| formula | symmetry | case | theory | result |
|---|---|---|---|---|
| Ni2Co | Immm, no. 71 | (001) slab, 7.3 Å film | PBEsol+DMFT | largest paramagnetic-state d-shell local moment at long times 1.130 μB; instantaneous d-shell moment (maximum over sites) 1.696 μB; quasiparticle mass renormalization 2.888 |
| Al5Mo | P6_322, no. 182 | - | PBEsol+DMFT | largest paramagnetic-state d-shell local moment at long times 0.085 μB; instantaneous d-shell moment (maximum over sites) 1.728 μB |